Within r2SCAN, ReCrGdB₆ (Imm2) is found to have a maximum local moment m_max of 6.96 μB, a net magnetization of 0.89 T, a modulus of the electron spin polarization P(EF) of 16 % and a min(E_non-FM) − EFM of -2 meV per magnetic atom.